{"formula": "W", "sg": "Im-3m", "case": "Ta substituting for W, 1 in 32", "xc": "r²SCAN", "a-axis lattice constant [angstrom]": 3.174, "average distance from the dopant site to its 8 nearest neighbors [angstrom]": 2.767, "relative variation of the volume per atom [%]": 0.334}
{"formula": "tetragonal TaW2Mo3", "sg": "P4/mmm", "xc": "r2SCAN+D3(BJ)-ATM", "electronic density of states near the Fermi level (within about 0.4 eV) [states/eV per atom]": 0.462}
{"formula": "orthorhombic BiAlO3", "sg": "Pcca", "case": "(001) facet, 19.6 Å thick film", "xc": "HSE06", "calculated lowest direct bandgap [eV]": 3.365}
{"formula": "orthorhombic Mg2SiO4", "sg": "Cmc21", "case": "point defect Re_Si, 1 out of 6", "xc": "GGA-PBEsol", "total magnetic moment per cell [μ_B]": 3, "highest spin magnetic moment among all atomic sites [μ_B]": 1.541}
{"formula": "Co2NiCuAl4", "sg": "Pmm2", "case": "Mn substituting for Co (site 2 of 2), 1 in 8", "xc": "HSE12s", "electronic density of states near the Fermi level (within about 0.4 eV) [states/eV per atom]": 0.242}
{"formula": "Y3Ag3Ga8", "sg": "C2/m", "case": "Ca substituting for Y (17-fold site), 1 in 6", "xc": "r²SCAN", "electronic density of states near the Fermi level (within about 0.4 eV) [states/eV per atom]": 0.223}
{"formula": "orthorhombic Sr2BeP2", "sg": "Cmc21", "case": "(100) facet, 7.9 Å thick film", "xc": "HSEsol+SOC", "calculated electronic band gap [eV]": 1.50}
{"formula": "trigonal IrCu3Al6", "sg": "P3m1", "case": "(11-20) facet, 8.3 Å thick film", "xc": "OFR2", "work function Φ [eV]": 4.62}